PBE+D3(BJ) gives HfSnS2Se2 (space group P2/m) a shortest distance from Hf to its first shell of neighbours of 2.546 Å and a longest distance from Hf to its first shell of neighbours of 2.721 Å.

GGA-PBEsol predicts that HfZrSnGeO8 (space group Pm) has a shortest distance from Hf to its first shell of neighbours of 2.053 Å and a longest distance from Hf to its first shell of neighbours of 2.098 Å.

GGA-PBEsol gives Hf2TiSiO8 (space group I-4m2) (-1.2% uniaxial strain along [110]) (remark: doubtful) a shortest distance from Hf to its first shell of neighbours of 2.058 Å.

PBE+D3(BJ) gives Hf3ZrSe5Te3 (space group Pm) a shortest distance from Hf to its first shell of neighbours of 2.651 Å and a longest distance from Hf to its first shell of neighbours of 2.883 Å.

GGA-PBEsol gives Hf3ZrO8 (space group P-42m) (remark: doubtful) a shortest distance from Hf to its first shell of neighbours of 2.048 Å.